Simulation summary

At the DFT-r2SCAN level, Pr2SnS5 (space group Pbam) (at 600 K) shows a median v$_{g}$ (heat carriers, highest-κ direction) of 1.9 km/s and a median heat-carrier lifetime in the most thermally conductive direction of 1.6 ps.